Computed values

HfZrVTeSe₅ [P1, #1] | r2SCAN+D3(BJ) | mean distance from Se to its 3 nearest neighbours: 2.626 Å
ZnIn₂Se₃S [Cm, #8] | GGA-PBEsol | mean distance from Se to its 3 nearest neighbours: 2.554 Å | mean distance from S to its 3 nearest neighbours: 2.440 Å
TaMo₂Se₄S₂ [Cm, #8] | r2SCAN+D3(BJ) | mean distance from Se to its 3 nearest neighbours: 2.542 Å | mean distance from S to its 3 nearest neighbours: 2.430 Å
HfZr₂S₂Se₄ [Cm, #8] | r2SCAN+D3(BJ) | mean distance from Se to its 3 nearest neighbours: 2.682 Å
TiPt₃S₃Se₅ [Cm, #8] | r2SCAN+D3(BJ) | mean distance from Se to its 3 nearest neighbours: 2.536 Å
TaSn2S3TeSe2 [Cm] | r2SCAN+D3(BJ) | mean distance from Se to its 3 nearest neighbours: 2.669 Å | mean distance from Te to its 3 nearest neighbours: 2.918 Å